Computed values

With DFT (PBEsol), we obtain for the Mg-Sc-Co compound Mg3Sc2Co2 in C2/m an electronic density of states near the Fermi level (within about 0.2 eV) of 0.721 states/eV per atom. Calculations on AuIn4P2 in C2/m with WC yield an electronic density of states near the Fermi level (within about 0.2 eV) of 0.365 states/eV per atom. Calculations on InSbSTe2 in Imm2 with r2SCAN meta-GGA (remark: doubtful: it relaxed to a cell whose proportions differ from the given one's by over 8%) yield an electronic density of states near the Fermi level (within about 0.2 eV) of 0.337 states/eV per atom. Calculations on barium yttrium iron oxide (BaYFe2O5) in P4/mmm with HSE06 hybrid DFT (remark: not the ground state) yield an electronic density of states near the Fermi level (within about 0.2 eV) of 0.064 states/eV per atom, an electron spin polarization in an energy window around E_F of -100 % and a maximum atom-resolved spin moment of 3.925 Bohr magnetons. With r2SCAN+rVV10, we obtain for the Ta-Ag compound Ta3Ag in Cmmm (at 8 GPa) an electronic density of states near the Fermi level (within about 0.2 eV) of 0.743 states/eV per atom and an average Fermi velocity of 4.294 10⁵ m/s. With optPBE-vdW, we obtain for the Mn-Fe-Pd compound Mn5Fe4Pd in P4/mmm an electronic density of states near the Fermi level (within about 0.2 eV) of 1.105 states/eV per atom, an electron spin polarization in an energy window around E_F of 49.21 % and a maximum atom-resolved spin moment of 3.206 Bohr magnetons. With r2SCAN meta-GGA, we obtain for the Ca-Mn-Au compound CaMnAu2 in Fm-3m an electronic density of states near the Fermi level (within about 0.2 eV) of 0.501 states/eV per atom, an average Fermi velocity of 7.658 10⁵ m/s, an electron spin polarization in an energy window around E_F of -31.68 % and a maximum atom-resolved spin moment of 4.344 Bohr magnetons. With optB88-vdW, we obtain for Ba2CuP2 in Cmc21 (+1.5% shear strain between [100] and [001]) an electronic density of states near the Fermi level (within about 0.2 eV) of 0.615 states/eV per atom. With HSE06 hybrid DFT, we obtain for molybdenum monoboride in I4_1/amd (+3% uniaxial strain along [001]) an electronic density of states near the Fermi level (within about 0.2 eV) of 0.268 states/eV per atom, a strain energy E_s of 13.74 meV atom⁻¹ and a uniaxial stress (tension positive) of 14.20 GPa. Calculations on zirconium monogermanide in P6_3/mmc (started as NiAs type) with r2SCAN meta-GGA yield an electronic density of states near the Fermi level (within about 0.2 eV) of 0.340 states/eV per atom, an average Fermi velocity of 4.642 10⁵ m/s and an energy relative to the Pnma phase of 197.8 meV atom⁻¹. With DFT (PBEsol), we obtain for the Au-Sn compound Au2Sn3 in P6_3/mmc an electronic density of states near the Fermi level (within about 0.2 eV) of 0.437 states/eV per atom. Calculations on Ba2SbSiAs in P2_1/m with r2SCAN+rVV10 (remark: doubtful) yield an electronic density of states near the Fermi level (within about 0.2 eV) of 0.162 states/eV per atom. With DFT-LDA, we obtain for Sn2TaS2Se4 in C2/m (+0.75% shear strain between [010] and [100]) an electronic density of states near the Fermi level (within about 0.2 eV) of 0.223 states/eV per atom. Calculations on the Sr-Co-Cu-Zn compound SrCoCuZn in R3m (on the lattice of SrPdCuZn) with DFT-LDA yield an electronic density of states near the Fermi level (within about 0.2 eV) of 0.951 states/eV per atom, an average Fermi velocity of 2.478 10⁵ m/s, an electron spin polarization in an energy window around E_F of -36.13 % and a maximum atom-resolved spin moment of 0.602 Bohr magnetons. With rSCAN, we obtain for RuRh3Co2 in P3m1 an electronic density of states near the Fermi level (within about 0.2 eV) of 1.071 states/eV per atom, an electron spin polarization in an energy window around E_F of -17.27 % and a maximum atom-resolved spin moment of 2.162 Bohr magnetons. With r2SCAN meta-GGA, we obtain for zinc cobalt copper oxide (Zn2Co2CuO5) in Amm2 (remark: doubtful: the average over energy may be far from the value at the Fermi level itself, and can even change the other way) an electronic density of states near the Fermi level (within about 0.2 eV) of 0.331 states/eV per atom.